PbSnS2 (space group P21) by r2SCAN+rVV10 → crystallographic density D_x 6.30 g/cm³, formation energy with respect to competing phases 15 meV atom⁻¹, cohesive energy (E_coh) 3.76 eV per atom; vs expt.: PbSnS2 (teallite, Pnma): density 6.501 g/cm³
eta-MgZn2 by r2SCAN → crystallographic density D_x 5.36 g/cm³, cohesive energy (E_coh) 1.72 eV per atom, DOS(E_F) 0.21 per eV per atom; vs expt.: MgZn2 (η', distorted Ni2In (B8_2) type, P21/m): density 4.34 g/cm³ (density from lattice constants, precipitate in Al-Zn-Mg alloy, electron diffraction)
Bi2 Br1 Li1 Sr1 (space group No. 59) by r2SCAN+rVV10 → crystallographic density D_x 6.82 g/cm³, formation energy with respect to competing phases 40 meV atom⁻¹, cohesive energy (E_coh) 3.12 eV per atom, DOS(E_F) 0.28 per eV per atom
sodium carbonate (space group No. 15) by r2SCAN → crystallographic density D_x 2.61 g/cm³, formation energy with respect to competing phases -235 meV atom⁻¹, cohesive energy (E_coh) 4.92 eV per atom; vs expt.: Na2CO3 (C2/m): density 2.53 g/cm³ (printed as specific gravity), cohesive energy 2809.5 kJ/mol, or 4.8531 eV per atom (enthalpy of atomisation at 298 K)
Cu2 S2 Tl1 (space group No. 139) by r2SCAN → crystallographic density D_x 6.83 g/cm³, formation energy with respect to competing phases -12 meV atom⁻¹, cohesive energy (E_coh) 3.51 eV per atom, DOS(E_F) 0.51 per eV per atom
monoclinic rubidium tantalate (space group No. 12) by r2SCAN+rVV10 → crystallographic density D_x 6.36 g/cm³, formation energy with respect to competing phases 11 meV atom⁻¹, cohesive energy (E_coh) 6.43 eV per atom
B2 Cs1 O6 Ta1 (space group No. 166) by r2SCAN → crystallographic density D_x 5.01 g/cm³, cohesive energy (E_coh) 6.58 eV per atom
SrO2 (space group I4/mmm) by r2SCAN+rVV10 → crystallographic density D_x 4.83 g/cm³, formation energy with respect to competing phases -112 meV atom⁻¹, cohesive energy (E_coh) 4.71 eV per atom; vs expt.: density 4.78 g/cm³
Cl1 I1 Pt1 Te1 (space group No. 11) by optB86b-vdW → crystallographic density D_x 7.85 g/cm³, formation energy with respect to competing phases -30 meV atom⁻¹
Lu(SeO3)F (space group P21/m) by r2SCAN+rVV10 → crystallographic density D_x 5.65 g/cm³, formation energy with respect to competing phases 23 meV atom⁻¹, cohesive energy (E_coh) 5.36 eV per atom
Cl12 I8 Sn3 (space group No. 5) by r2SCAN+rVV10 → crystallographic density D_x 3.53 g/cm³, cohesive energy (E_coh) 2.38 eV per atom
Br5 Ca1 Cl1 Ga2 (space group No. 19) by r2SCAN → crystallographic density D_x 3.61 g/cm³, formation energy with respect to competing phases 14 meV atom⁻¹, cohesive energy (E_coh) 3.16 eV per atom
tetragonal perovskite potassium chromium trifluoride by r2SCAN+rVV10 → crystallographic density D_x 3.43 g/cm³, formation energy with respect to competing phases 74 meV atom⁻¹, cohesive energy (E_coh) 4.37 eV per atom
Al1 Fe1 O3 (space group No. 161) by r2SCAN+U → crystallographic density D_x 4.68 g/cm³, formation energy with respect to competing phases 27 meV atom⁻¹
rubidium niobate (space group No. 160) by r2SCAN → crystallographic density D_x 5.48 g/cm³, formation energy with respect to competing phases 28 meV atom⁻¹, cohesive energy (E_coh) 5.84 eV per atom
S2 Se1 Zr2 (space group No. 12) by r2SCAN → crystallographic density D_x 5.07 g/cm³, formation energy with respect to competing phases 50 meV atom⁻¹, cohesive energy (E_coh) 5.69 eV per atom, DOS(E_F) 0.41 per eV per atom